MnRuAs [P-62m], As 3d core level, reference: arsenic, in space group 166
functional: r2SCAN meta-GGA
core-level binding energy referenced to the Fermi level: 41.40 eV
XPS binding energy shift: -0.30 eV
initial-state contribution to the core-level shift: -0.27 eV
screening contribution to the core-level shift: -0.03 eV

CoGa3 [P4_2/mnm], Ga 2p core level, reference: gallium, in space group 64
functional: r2SCAN meta-GGA
core-level binding energy referenced to the Fermi level: 1116.70 eV
XPS binding energy shift: 0.30 eV
initial-state contribution to the core-level shift: 0.18 eV
screening contribution to the core-level shift: 0.13 eV

As3Ga4N [P-43m], N 1s core level, reference: TiN, in space group 225
functional: r2SCAN meta-GGA
core-level binding energy referenced to the Fermi level: 396.84 eV
XPS binding energy shift: -0.33 eV
initial-state contribution to the core-level shift: -0.05 eV
screening contribution to the core-level shift: -0.28 eV

Cu2O5Sr2 [Pbam], O 1s core level, reference: IrO2, in space group 136
functional: r2SCAN meta-GGA
core-level binding energy referenced to the Fermi level: 527.33 eV
XPS binding energy shift: -2.67 eV
initial-state contribution to the core-level shift: -2.75 eV
screening contribution to the core-level shift: 0.08 eV